{"compound": "hydroxylated monoclinic HfO2(-111), with 2.3 terminal OH and 2.3 bridging OH per nm²", "system": "reaction MoF6 → MoF5* + F*, 1.31 nm² cell", "method": "HSE06-D3(BJ)//r2SCAN+rVV10", "remark": "not checked against measurements; other bonds change too", "reaction energy from the separated reactants to the adsorbed products [eV]": -2.23}